Calculated properties

Compound	Symmetry	Method	V/N [A^3/atom]
HoHSe	P-6m2	r2SCAN	16.2